DD-r2SCANH gives SiBO3F [R3] a DD-r²SCANH direct–fundamental gap difference Eg,dir − Eg of 0.07 eV.

DD-r2SCANH with spin-orbit coupling predicts that CuZn₂AlTe₄ [I4̄2m] has a DD-r²SCANH direct–fundamental gap difference Eg,dir − Eg of 0.00 eV.

DD-r2SCANH gives Ca(BF₄)₂ [P2₁] a DD-r²SCANH direct–fundamental gap difference Eg,dir − Eg of 0.02 eV.

DD-r2SCANH with spin-orbit coupling gives RbAl(SeO₄)₂ [P3̄m1] a DD-r²SCANH direct–fundamental gap difference Eg,dir − Eg of 0.05 eV.